Calculated properties

We ran PBEsol on Si substituting for Ga (12-fold site) in Y4PtGa12 (space group Im-3m) (1 in 24) and found that its average DOS within approximately ±0.4 eV of the Fermi level is 0.281 states/eV per atom. When a neutral Pt-site vacancy (V_Pt) (next to 4 Pd, 6 Pt and 2 Zn) in Pt5Pd2Zn (space group C2/m, #12) (32-site supercell) is calculated with r²SCAN+SOC, the average DOS within approximately ±0.4 eV of the Fermi level is 0.960 states/eV per atom. When substitutional N on the O site (N_O) in Ca6Al2O (space group C2/m, #12) (1-in-4 replacement) is calculated with HISS, the average DOS within approximately ±0.4 eV of the Fermi level is 0.548 states/eV per atom. When substitutional Cl on the N site (Cl_N) (site 4 of 4) in Hf5TiN6 (space group P2/m, #10) (1-in-12 replacement) is calculated with optB88-vdW, the average DOS within approximately ±0.4 eV of the Fermi level is 0.338 states/eV per atom. When Ba2TaAs3 (space group Cmcm, #63) is calculated with PBEsol, the average DOS within approximately ±0.4 eV of the Fermi level is 0.257 states/eV per atom. We ran PBEsol on substitutional As on the P site (As_P) (site 2 of 7) in TaNbMo5P7 (space group P3m1, #156) (1-in-21 replacement) and found that its average DOS within approximately ±0.4 eV of the Fermi level is 0.424 states/eV per atom. When Mo4C3Si (space group Pmm2, #25) is calculated with vdW-DF, the average DOS within approximately ±0.4 eV of the Fermi level is 0.372 states/eV per atom. We ran GAM on a neutral Cu-site vacancy (V_Cu) (site 2 of 4) in Cu9ZnGa2 (space group P4/mmm, #123) (48-site supercell) and found that its average DOS within approximately ±0.4 eV of the Fermi level is 0.284 states/eV per atom. We ran HSE06 on BaAu3Si (space group C2/m, #12) and found that its average DOS within approximately ±0.4 eV of the Fermi level is 0.381 states/eV per atom. When substitutional S on the N site (S_N) (site 1 of 3) in Zr7C2N5 (space group P-1, #2) (1-in-10 replacement) is calculated with r2SCAN, the average DOS within approximately ±0.4 eV of the Fermi level is 0.295 states/eV per atom. When HfTe4 (space group P4/mcc, #124) is calculated with HISS, the average DOS within approximately ±0.4 eV of the Fermi level is 0.112 states/eV per atom. When Hf5ScAu8 (space group Amm2, #38) is calculated with r²SCAN+SOC (remark: doubtful: the average over energy may be far from the value at the Fermi level itself, and can even change the other way), the average DOS within approximately ±0.4 eV of the Fermi level is 0.555 states/eV per atom. When neutral antisite Ga on the Mo sublattice (Ga_Mo) in HfMoGa6 (space group P4/mmm, #123) (32-site supercell) is calculated with r²SCAN+SOC, the average DOS within approximately ±0.4 eV of the Fermi level is 0.310 states/eV per atom. When neutral antisite Pd on the Cu sublattice (Pd_Cu) in Pd5CuAs (space group P4/mmm, #123) (28-site supercell) is calculated with PBEsol, the average DOS within approximately ±0.4 eV of the Fermi level is 0.649 states/eV per atom. When a Lu atom occupying a Sb lattice site (site 1 of 3) in hexagonal Sb2Te (site fraction 1/24) is calculated with HSE06+D3(BJ), the average DOS within approximately ±0.4 eV of the Fermi level is 0.174 states/eV per atom. When substitutional As on the Ta site (As_Ta) in 2H-TaSe2 (1-in-8 replacement) is calculated with LDA, the average DOS within approximately ±0.4 eV of the Fermi level is 0.608 states/eV per atom.